O6RbSe2Y [#62] / r²SCAN / mean phonon frequency (Rb) 88 cm-1 / mean phonon frequency (Y) 183 cm-1 / mean phonon frequency (Se) 252 cm-1 / mean phonon frequency (O) 410 cm-1
CdCs4F12Ni3 [#166] / r²SCAN+U / mean phonon frequency (Cs) 72 cm-1 / mean phonon frequency (Cd) 138 cm-1 / mean phonon frequency (Ni) 231 cm-1 / mean phonon frequency (F) 256 cm-1
NdAlO3 [R-3c] / r²SCAN / mean phonon frequency (Nd) 137 cm-1 / mean phonon frequency (Al) 438 cm-1 / mean phonon frequency (O) 453 cm-1
AgAuS2 [#12] / r²SCAN+rVV10 / mean phonon frequency 178 cm-1 / Debye temperature of the mean phonon frequency 342 K / widest phonon gap 47 cm-1 / zero point energy 33.2 meV/atom / isochoric specific heat at 298 K 0.249 J/(g K)
CMn3Zn [#221] / r²SCAN / mean phonon frequency (Mn) 199 cm-1 / mean phonon frequency (Zn) 136 cm-1 / mean phonon frequency (C) 609 cm-1
Tb2O(SeO3)2 [P42/ncm] / r²SCAN / mean phonon frequency (Tb) 136 cm-1 / mean phonon frequency (Se) 266 cm-1 / mean phonon frequency (O) 432 cm-1
Ca2HfO6Sn [#14] / r²SCAN / mean phonon frequency (Ca) 211 cm-1 / mean phonon frequency (Hf) 166 cm-1 / mean phonon frequency (Sn) 221 cm-1 / mean phonon frequency (O) 418 cm-1
Ag2GeHgS4 [#7] / r²SCAN / mean phonon frequency (Ag) 67 cm-1 / mean phonon frequency (Hg) 53 cm-1 / mean phonon frequency (Ge) 203 cm-1 / mean phonon frequency (S) 247 cm-1
CuGdO2 [#166] / r²SCAN / mean phonon frequency (Gd) 129 cm-1 / mean phonon frequency (Cu) 160 cm-1 / mean phonon frequency (O) 423 cm-1
painite (Al9BCaO18Zr) / r²SCAN / mean phonon frequency (Ca) 197 cm-1 / mean phonon frequency (Al) 430 cm-1 / mean phonon frequency (Zr) 252 cm-1 / mean phonon frequency (B) 930 cm-1 / mean phonon frequency (O) 529 cm-1
CoO14S2Te2Y2 [#2] / r²SCAN+U / mean phonon frequency (Y) 178 cm-1 / mean phonon frequency (Co) 215 cm-1 / mean phonon frequency (Te) 186 cm-1 / mean phonon frequency (S) 686 cm-1 / mean phonon frequency (O) 476 cm-1
scandium(III) telluride [#12] / r²SCAN+rVV10 / mean phonon frequency 133 cm-1 / Debye temperature of the mean phonon frequency 256 K / widest phonon gap 9 cm-1 / zero point energy 24.8 meV/atom / isochoric specific heat at 298 K 0.253 J/(g K)
InN [F-43m] / r²SCAN / mean phonon frequency (In) 157 cm-1 / mean phonon frequency (N) 509 cm-1
CuO8Pt3 [#166] / r²SCAN+rVV10 / mean phonon frequency 402 cm-1 / Debye temperature of the mean phonon frequency 771 K / widest phonon gap 0 cm-1 / zero point energy 74.7 meV/atom / isochoric specific heat at 298 K 0.277 J/(g K)
AgO6P2 [#63] / r²SCAN / mean phonon frequency (Ag) 140 cm-1 / mean phonon frequency (P) 619 cm-1 / mean phonon frequency (O) 520 cm-1
Co5Ga4Mn [#123] / r²SCAN / mean phonon frequency (Mn) 236 cm-1 / mean phonon frequency (Co) 203 cm-1 / mean phonon frequency (Ga) 191 cm-1
C6H6ClNO2 [#11] / r²SCAN+rVV10 / mean phonon frequency (C) 882 cm-1 / mean phonon frequency (H) 1670 cm-1 / mean phonon frequency (O) 492 cm-1 / mean phonon frequency (N) 811 cm-1 / mean phonon frequency (Cl) 131 cm-1
ABW-type LiZnPO4·H2O / r²SCAN / mean phonon frequency (Li) 434 cm-1 / mean phonon frequency (Zn) 187 cm-1 / mean phonon frequency (H) 1675 cm-1 / mean phonon frequency (P) 643 cm-1 / mean phonon frequency (O) 482 cm-1
O6Ta2Ti [#136] / r²SCAN+U / mean phonon frequency (Ti) 248 cm-1 / mean phonon frequency (Ta) 163 cm-1 / mean phonon frequency (O) 435 cm-1
CrS3Th [#62] / r²SCAN / mean phonon frequency (Cr) 175 cm-1 / mean phonon frequency (Th) 90 cm-1 / mean phonon frequency (S) 238 cm-1
IrO6Sr4 [#167] / r²SCAN / mean phonon frequency 270 cm-1 / Debye temperature of the mean phonon frequency 519 K / widest phonon gap 8 cm-1 / zero point energy 50.3 meV/atom / isochoric specific heat at 298 K 0.364 J/(g K)
MgPd2Sn [Fm-3m] / r²SCAN / mean phonon frequency (Mg) 234 cm-1 / mean phonon frequency (Pd) 90 cm-1 / mean phonon frequency (Sn) 127 cm-1
In3LaS6 [#11] / r²SCAN / mean phonon frequency (La) 113 cm-1 / mean phonon frequency (In) 109 cm-1 / mean phonon frequency (S) 227 cm-1
CsH4LiN2O6S2 [#2] / r²SCAN / mean phonon frequency (Cs) 56 cm-1 / mean phonon frequency (Li) 401 cm-1 / mean phonon frequency (N) 609 cm-1 / mean phonon frequency (H) 1719 cm-1 / mean phonon frequency (S) 662 cm-1 / mean phonon frequency (O) 489 cm-1